DFT results

* Tl2Ba2Mg11Sb2F34 (space group P-1, no. 2): DFT-r2SCAN volume 13.3 Å³/atom
* Ti4VB2S2 (space group Cmce): DFT-PBEsol volume 12.2 Å³/atom
* YAl3O6 (space group C2/c, no. 15): DFT-r2SCAN volume 10.7 Å³/atom
* NaSrCu2Sb2 (space group P-3m1, no. 164): r²SCAN+rVV10 volume 24.7 Å³/atom